crystal, symmetry, case, functional, result
ordered PbSe0.8Te0.2, No. 12, uniaxial [001] strain of -0.75%, HSE06, calculated band gap 0.80 eV
PtPd2Cu, No. 65, -, r2SCAN, room-temperature resistivity 7.1 μΩ-cm
Ga2Al4N3As3, No. 25, -, r2SCAN, lowest Γ-point phonon frequency excluding acoustic modes (imaginary reported as negative) 64.45 cm⁻¹
ZrTa3O6, No. 148, -, r2SCAN+D3(BJ)-ATM, direction-averaged optical dielectric constant 6.207; directionally averaged long-wavelength refractive index 2.491